With rSCAN, we obtain for Ca2AgAu [Amm2] a cell volume per atom of 26.0 Å^3/atom.